Tricarbonyl(trimethylenemethane)ruthenium adsorbed on a full inhibitor layer of iodoethane (bound by EtI → C2H5* + I*; 1.7 per nm²) on bare TiN(100) (1.78 nm² cell) was studied in r²SCAN+rVV10 (remark: its electronic state is in doubt), where its shortest distance from the molecule's O to the surface's Ti equals 2.38 Å, its height of the precursor's Ru above the undisturbed layer's top heavy atom equals 1.0 Å and its net Bader charge of the adsorbed molecule equals -0.07 e.